Simulation summary

formula; system; method; remark; energy relative to 0.667 rock-salt MgO + 0.333 wurtzite BeO [meV per formula unit]
B1-MgO/B1-BeO (001) superlattice; 2/1 cation-layer stacking, stress-free; PBEsol; "not checked against measurements; the rock-salt cell is probably only metastable; functionals give different forms of the rock-salt cell"; 376.1